According to HSE06 ΔSCF on r2SCAN+rVV10 geometries, a surface Cl atom (bonded to Al, and to Hf of the adsorbate; accepting an H bond from O; 0.2 Å below the adsorbate-free surface's top heavy atom) beside the adsorbed product of the step O-H* + Hf(NEtMe)4 → O-Hf(NEtMe)3* + HNEtMe on chlorinated α-Al2O3(0001), with 5.1 terminal Cl and 5.1 bridging OH per nm² (coverage 0.73 per nm²) (remark: its lab check passed, but had no case like this; the product may have lower forms) has a Cl 2p3/2 BE (vs. E_vac of the adsorbate-free surface, one-point calibration to experiment) of 205.57 eV.

According to HSE06 ΔSCF on r2SCAN+rVV10 geometries, a Cl atom (bonded to Ta; Cl-Ta 2.32 Å; one of 4 alike) of intact adsorbed TaCl5 on F-terminated α-cristobalite SiO2(101) (4.9 F/nm²) (adsorption density 0.61 nm⁻²) (remark: its lab check passed, but had no case like this) has a Cl 2p3/2 BE (vs. E_vac of the adsorbate-free surface, one-point calibration to experiment) of 205.09 eV.

At the PBEsol ΔSCF on r2SCAN+rVV10 geometries level, a Cl atom (bonded to W, and to Ti of the surface; one of 4 alike) of intact adsorbed WCl5 on bare C54-TiSi2(001) (coverage 0.64 per nm²) (remark: its lab check passed, but had no case like this; the thin slab distorts; the surface is metastable, as it has a lower form; at best metastable, as a reacted form is lower) shows a Cl 2p3/2 binding energy (referenced to the Fermi level, calibrated to one measured line) of 198.78 eV.

According to PBEsol ΔSCF on r2SCAN+rVV10 geometries, a Cl atom (bonded to N of the surface) of reacted Cl2 (split into Cl (on Hf) and Cl (on N)) on HfO2(001) (monoclinic, aminated, 3.8 bridging NH2 + 3.8 bridging OH per nm²) (adsorption density 0.95 nm⁻²) (remark: its lab check passed, but had no case like this; the surface is metastable, as it has a lower form; other products may be lower; less sure, as electrons probably drifted into a level that the hole pulls down) has a Cl 2p3/2 BE (vs. E_vac of the adsorbate-free surface, one-point calibration to experiment) of 204.40 eV.